Computed values

1. HfO2(001) (monoclinic, hydroxylated, 7.6 bridging OH/nm²), band of the O-H stretch of hydrogen-bonded OH bonded to two Hf (4 modes per cell), cell covering 1.1 square nanometres: rev-vdW-DF2 avg. bond length (stretching bonds) 0.995 angstrom
2. α-cristobalite SiO2(101) surface with 4.9 single silanol groups per nm², band of the O-H stretch of weakly hydrogen-bonded OH bonded to Hf and Si (one mode per cell) at the reacting site after the step B-O-H* + HfCl4 → B-O-HfCl3* + HCl (earlier: BCl3 binds at O-H and loses Cl as HCl, then H2O replaces the grafted group's Cl with OH, releasing HCl (twice)), cell covering 1.6 square nanometres: PBEsol (remark: the product may have lower forms) avg. bond length (stretching bonds) 0.990 angstrom
3. Si(100)-2×1 saturated with one NH2 and one H per dimer (NH2 groups aligned on one side of the row), band of the C-H stretch of CH2 bonded to C and N (the higher in wavenumber of 2 such; 3 modes per cell) at the reacting site after the step N-H* + Hf(NEtMe)4 → N-Hf(NEtMe)3* + HNEtMe, cell covering 1.2 square nanometres: r2SCAN+rVV10 (remark: the product may have lower forms) avg. bond length (stretching bonds) 1.099 angstrom, longitudinal Cartesian force constant between the bonded atoms 28.0 eV/Å²
4. β-Si3N4(0001) with 6.0 NH2/nm² and 6.0 NH/nm², band of the Si-N stretch of NH2 bonded to Si (mixed with the antisymmetric Si-N stretch of NH bonded to two Si; 3 modes per cell) at the reacting site after the step N-H* + N-Hf(NH2)3* → (N)2Hf(NH2)2* + NH3 (earlier: HfCl4 binds at N-H and loses Cl as HCl, then NH3 replaces the grafted group's Cl with NH2, releasing HCl (three times)), cell covering 1.5 square nanometres: r2SCAN+rVV10 (remark: the product may have lower forms) avg. bond length (stretching bonds) 1.718 angstrom, longitudinal Cartesian force constant between the bonded atoms 21.2 eV/Å²
5. amorphous InGaZnO4 with 6.9 OH per nm², band of the Ga-O stretch of OH bonded to Ga (one mode per cell) at the reacting site before the step O-H* + Si2Cl6 → O-Si(SiCl3)Cl2* + HCl (SiCl3 = trichlorosilyl), 1.2 nm² cell: rev-vdW-DF2 (remark: one small patch, and a learned potential made the glass) avg. bond length (stretching bonds) 1.807 angstrom
6. GaAs(110), with one OH on each top Ga and one H on each top As, band of the antisymmetric C-H stretch of CH3 bonded to Si (6 modes per cell) at the reacting site after the step O-H* + SiMe3(NMe2) → O-SiMe3* + HNMe2, 1.4 nm² cell: r2SCAN+rVV10 (remark: the product may have lower forms) avg. bond length (stretching bonds) 1.095 angstrom, longitudinal Cartesian force constant between the bonded atoms 29.9 eV/Å²
7. pristine Rh(111) slab, band of the symmetric C-H stretch of CH3 bonded to Al (one mode per cell) at the reacting site before the step Cl* + AlMe2* → AlMe2Cl (earlier: AlMe2Cl monomer dissociates at its bond to Cl), cell covering 1.0 square nanometres: rev-vdW-DF2 avg. bond length (stretching bonds) 1.102 angstrom
8. pristine Mo(110) slab, band of the antisymmetric C-H stretch of CH3 bonded to N (2 modes per cell) at the reacting site after the step NMe2* → MeN=CH2* + H* (earlier: NMe2 is adsorbed alone), cell covering 1.1 square nanometres: PBEsol (remark: the product may have lower forms) avg. bond length (stretching bonds) 1.106 angstrom
9. pristine Ir(111) slab, band of the Mo-Cl stretch of Cl bonded to Mo (one mode per cell) at the reacting site after the step MoOCl4 → MoOCl3* + Cl*, cell covering 1.0 square nanometres: PBEsol (remark: the product may have lower forms) avg. bond length (stretching bonds) 2.279 angstrom
10. AlN(0001), with OH on three in four of the top Al atoms and H2O on the rest, band of the Al-O stretch of OH bonded to Al (mixed with the motion of the slab's own bonds; the lower in wavenumber of 2 such; 8 modes per cell), 1.0 nm² cell: r2SCAN+rVV10 (remark: the slab has an unscreened polarization field) avg. bond length (stretching bonds) 1.762 angstrom
11. Ru(0001), with a quarter layer of O in hcp hollows (2×2), band of the Ru-O stretch of O bonded to Mo and Ru (one mode per cell) at the reacting site after the step MoO2Cl2 → MoO2Cl* + Cl*, 1.0 nm² cell: r2SCAN+rVV10 (remark: the product may have lower forms) avg. bond length (stretching bonds) 2.136 angstrom, longitudinal Cartesian force constant between the bonded atoms 3.5 eV/Å²
12. Ge(100)-p(2×2) (clean, buckled dimers), band of the C-H stretch of CH3 bonded to N (the lower in wavenumber of 2 such; one mode per cell) at the reacting site after the step SiMe3(NMe2) → SiMe3* + NMe2*, cell covering 1.3 square nanometres: PBEsol (remark: the product may have lower forms) avg. bond length (stretching bonds) 1.117 angstrom
13. 4H-SiC(0001) passivated with one OH group per surface silicon, band of the O-H stretch of weakly hydrogen-bonded OH bonded to Si (6 modes per cell) at the reacting site after the step O-H* + MoO2Cl2 → O-MoO2Cl* + HCl, cell covering 1.0 square nanometres: rev-vdW-DF2 (remark: an idealized termination; the product may have lower forms) avg. bond length (stretching bonds) 0.980 angstrom